DFT results

Crystal, Space group, Functional, Remark, Highest-frequency Γ mode without LO–TO splitting [cm-1]
tetragonal ordered Ge₀.₅Sn₂.₅N₄, I4̄, PET-OMat-S (machine-learned potential), without LO-TO splitting, 721